First-principles data

With GGA-PBEsol, we obtain for rhombohedral ordered Hg0.5Zn0.5Se (R3m, #160) a lattice parameter a of 4.149 angstrom, a c-axis length of 20.54 angstrom, a ρ of 6.897 g/cc, a mean distance to the closest neighbouring atom of 2.496 angstrom, a shortest Zn–neighbor distance in the first coordination shell of 2.430 angstrom and a maximum first-shell bond length around zinc of 2.499 angstrom.
Calculations on trigonal InTlBi2 (P3m1, #156) with GGA-PBEsol yield a lattice parameter a of 4.793 angstrom, a c-axis length of 7.857 angstrom, a ρ of 7.829 g/cc, a mean distance to the closest neighbouring atom of 2.930 angstrom, a shortest Tl–neighbor distance in the first coordination shell of 2.948 angstrom and a maximum first-shell bond length around thallium of 2.974 angstrom.